DFT results

[r2SCAN with semicore states] amorphous InGaZnO4 of low density (5.24 g/cm³), Ga atom (bonded to 4 O at 1.81 to 1.92 Å), defect-free, quenched sample 3 (remark: such values missed their lab check; a learned potential made the glass): ⁷¹Ga quadrupolar coupling constant C_Q = 27.6 MHz